Q: What does BEEF-vdW give for trigonal Ge2Te3 (space group P-31m)?
A: The volume is 31.7 Å³ per atom.

Task: estimate the r²SCAN result for rhombohedral Fe2AlGa3O8 (space group R-3m) (remark: not the ground state).
Answer: maximum spin magnetic moment on a single atom 3.405 Bohr magnetons